Computed values

Task: estimate the mBJ result for CsKNa2Se2 (cesium potassium sodium selenide) (P4mm) (same cell size and shape as CsKNa2S2).
Answer: computed energy gap 4.30 eV

Q: What does HSE12s give for KGaGe (potassium gallium germanide) (P63/mmc) (same cell size and shape as KGaSi)?
A: The computed energy gap is 0.53 eV.

Task: estimate the DFT-HSE06 result for ScInN2 (scandium indium nitride) (Amm2).
Answer: V/N 11.9 A^3/atom

Task: estimate the DFT-r2SCAN result for Cs3GaF6 (P-1).
Answer: Debye temperature (elastic) 134.9 K